Simulation summary

r2SCAN molecular dynamics gives the recoil ejection of ZnF from the surface of (10-10) surface of wurtzite ZnO, originally clean, then F-substituted (O replaced by 2 F, 4.5 per nm²) (7.219 eV outward normal kick, whole ZnF moiety with shared ligands, anchored by 1 Zn-O, 4 Zn-F and 1 F-Zn bonds, Zn 0.88 Å below the highest atom, 1.34 nm² cell, 0 K, 1 trajectory) (remark: may be off, as the trajectory didn't conserve energy well) a ZnF2 exit angle relative to the normal as it clears the surface of 36 degrees, an in-plane COM kinetic energy of the outgoing ZnF2 as it escapes the surface of 0.31 eV, an internal kinetic energy E_kin,int of ZnF2 on clearing the surface of 1.16 eV, an E_k(slab) when the ZnF2 gets clear of the surface of 0.61 eV and a maximum atomic displacement in the slab as the ZnF2 clears the surface of 1.33 Å.
r2SCAN molecular dynamics predicts that the recoil ejection of HfF from the surface of initially bare amorphous HfO2, with O replaced by 2 F at 2.5 per nm² (one trajectory at 0 K in a 1.19 nm² cell, HfF recoiling as a unit along the outward normal with 17.18 eV, having 2 Hf-O and 2 Hf-F bonds to the surface and its Hf 1.83 Å under the highest atom) (remark: a learned potential made the glass) has a HfF3O exit angle relative to the normal as it clears the surface of 18 degrees, an in-plane COM kinetic energy of the outgoing HfF3O as it escapes the surface of 0.31 eV, an internal kinetic energy E_kin,int of HfF3O on clearing the surface of 2.05 eV, an E_k(slab) when the HfF3O gets clear of the surface of 1.18 eV and a maximum atomic displacement in the slab as the HfF3O clears the surface of 0.48 Å.
r2SCAN molecular dynamics predicts that the recoil ejection of Cu from the surface of (110) surface of copper, initially bare, with 8.4 chlorine atoms added per square nanometer (kick along the outward normal to Cu, 7 Cu-Cu and 2 Cu-Cl bonds to the surface, 1.82 Å below the highest atom, 0.72 nm² cell at 0 K, one trajectory at 6.24 eV recoil) has a CuCl2 exit angle relative to the normal as it clears the surface of 12 degrees, an in-plane COM kinetic energy of the outgoing CuCl2 as it escapes the surface of 0.02 eV, an internal kinetic energy E_kin,int of CuCl2 on clearing the surface of 0.84 eV, an E_k(slab) when the CuCl2 gets clear of the surface of 0.36 eV and a maximum atomic displacement in the slab as the CuCl2 clears the surface of 0.27 Å.